Fe7Zr2 in C2/m, No. 12 was studied in r2SCAN, where its spontaneous magnetization equals 1.44 T and its spin polarization P at the Fermi energy equals -16 %.
Within r2SCAN, Co5Nb in Cmmm, No. 65 is found to have a spontaneous magnetization of 1.08 T and a spin polarization P at the Fermi energy of -65 %.
Within r2SCAN, Fe4TiP2 in P42/mnm, No. 136 is found to have a spontaneous magnetization of 1.24 T and a spin polarization P at the Fermi energy of -28 %.
TiFeCo2Ir2Ga2 in P-4m2 was studied in r2SCAN, where its spontaneous magnetization equals 0.66 T and its spin polarization P at the Fermi energy equals 100 %.
CeBaO2Cl in P4mm, No. 99 was studied in r²SCAN+U, where its spontaneous magnetization equals 0.093 T.
Within r2SCAN, Cu2AgF6 in C2/m, No. 12 is found to have a spontaneous magnetization of 0.30 T and a spin polarization P at the Fermi energy of -100 %.
Bi3Ba6O in Cmc21, No. 36 was studied in r²SCAN+rVV10, where its spontaneous magnetization equals 0.021 T and its spin polarization P at the Fermi energy equals 66 %.
Within r2SCAN, AgCuNi2N in P4/mmm, No. 123 is found to have a spontaneous magnetization of 0.052 T and a spin polarization P at the Fermi energy of -23 %.
SnNiLiO4 in Imma, No. 74 was studied in r²SCAN+U, where its spontaneous magnetization equals 0.15 T.
MoBa3NaO6 in C2/c, No. 15 was studied in r²SCAN+U, where its spontaneous magnetization equals 0.065 T.
Within r2SCAN, Fe7Cr in I4/mmm, No. 139 is found to have a spontaneous magnetization of 1.83 T and a spin polarization P at the Fermi energy of -9 %.
Within r²SCAN+U, SnNpBr6 in P-31c, No. 163 is found to have a spontaneous magnetization of 0.12 T.